Simulation summary

Q: What does DFT-PBEsol give for orthorhombic Ti-In-Bi compound Ti5In2Bi in Fmmm?
A: The DOS within ~0.4 eV of E_F is 0.993 states/eV per atom.

Task: estimate the r²SCAN+D3(BJ) result for a freestanding sheet of rhombohedral BiSbSe2Te in R3m (layer count 2).
Answer: avg. NN distance r_NN 2.898 angstrom, z_max − z_min of the atomic positions 17.11 angstrom and average interlayer spacing 9.913 angstrom

Task: estimate the MS-PBEl result for the (100) facet of tetragonal Ga5As3Sb2 in I-4m2 (film thickness 6.2 Å).
Answer: electron affinity 4.59 eV

Q: What does DFT-PBEsol give for the (11-20) facet of rhombohedral Ru-Co-Ni compound RuCo2Ni in R3m (film thickness 3.8 Å)?
A: The avg. NN distance r_NN is 2.332 angstrom, the geometric slab thickness excluding atomic radii is 2.418 angstrom and the minimum nearest-neighbour distance is 2.217 angstrom.

Task: estimate the DFT-HSE06 result for rhombohedral Cu4C4N4Se3S in R3m.
Answer: harmonic average of the effective mass of holes over crystal directions 0.568 m₀ and mixing energy relative to CuCNS and CuCNSe in the R3m structure 1.245 meV/atom

Q: What does PBEsol+D3(BJ) give for monoclinic Mg2GeSiO6 in P21/c?
A: The theoretical electronic band gap is 4.21 eV.

Q: What does DFT-PBEsol give for tetragonal Cr-Co-Ga compound CrCo5Ga4 in P4/mmm?
A: The magnetization M is 0.36 μB/atom.

Q: What does DFT-HSE06 give for an Al_C^{×} center in monoclinic titanium aluminum carbide (Ti8AlC4) in C2/m (26-atom simulation cell)?
A: The DOS within ~0.4 eV of E_F is 0.440 states/eV per atom.